First-principles data

With r2SCAN+rVV10, we obtain for Tl10Hf5O2F30 (P-1) a net magnetic moment μ of 0.00 μ_B/atom.
With HSE06+D3, we obtain for LiAlC (P63mc) a calculated smallest direct gap of 4.24 eV, a theoretical density of 2.74 g/cm^3 and a formation energy with respect to competing phases of 156 meV per atom.